First-principles data

1. KScO2 (P63/mmc): HSE06 (remark: doubtful: it includes the strain energy of another functional's geometry) formation energy -2.9 eV/atom
2. HfZrCGe (P-6m2): r²SCAN+SOC formation energy -0.9 eV/atom
3. LaNiZn4 (P-6m2): LDA formation energy -0.3 eV/atom
4. AgIn2PS2 (I-4m2): LDA formation energy -0.4 eV/atom
5. Ta2Al (Cmcm): PET-OMat-S (machine-learned potential) (remark: doubtful: it relaxed to a cell whose proportions differ from the given one's by over 8%) formation energy -0.1 eV/atom [observed: Ta2Al (P42/mnm): formation enthalpy -34.2 kJ/mol (298 K, Knudsen effusion mass spectrometry)]
6. Sr2YS3 (P-3m1): AM05 formation energy -2.2 eV/atom
7. HfIrCu (Cmcm): SCAN+rVV10 (remark: doubtful: it includes the strain energy of another functional's geometry) formation energy -0.7 eV/atom
8. VZrCN (I4_1md): r2SCAN formation energy -1.1 eV/atom
9. Mg3ZnS4 (P-43m): LDA formation energy -1.3 eV/atom
10. SrIr2As2 (I4/mmm): HSE06 (remark: doubtful: it includes the strain energy of another functional's geometry) formation energy -0.8 eV/atom
11. LaAuO3 (P2_1/m): optB88-vdW formation energy -2.2 eV/atom
12. Ge3S5Se (Cm): PET-MAD-S 1.6+D3(BJ) (machine-learned potential) formation energy -0.3 eV/atom
13. AgCuZnGeTe4 (I-4): r2SCAN formation energy -0.2 eV/atom
14. Zr3N2 (R3m): PBEsol (remark: doubtful: two programs disagree under PBEsol) formation energy -1.5 eV/atom
15. Mg3CdO2S2 (C2): r²SCAN+rVV10 formation energy -1.9 eV/atom
16. Rb2HgTe (Fm-3m): rMS-RPBEl formation energy -0.8 eV/atom